Computed values

Calculations on B4 magnesium selenide with DFT (r2SCAN) yield an E − E(NiAs-type) of -25.89 meV per atom.